Computed values

Crystal, Symmetry, Functional, Remark, 3D O vacancy migration barrier [eV]
Y3Al3Cr2O12, Ia-3d, "r2SCAN (on a learned potential's structures, which DFT didn't relax again where its forces were small, with any size correction from that potential's own relaxations)", here with no correction for the supercell's size, 1.18
GdCuO₂, R3̄m, "r2SCAN+U (on a learned potential's structures, which DFT didn't relax again where its forces were small, with any size correction from that potential's own relaxations)", here with no correction for the supercell's size, 0.98
perovskite strontium germanate, -, "r2SCAN (on a learned potential's structures, which DFT didn't relax again where its forces were small, with any size correction from that potential's own relaxations)", -, 0.52
La2IrO6, P21/c, "r2SCAN (on a learned potential's structures, which DFT didn't relax again where its forces were small, with any size correction from that potential's own relaxations)", here with no correction for the supercell's size, 1.92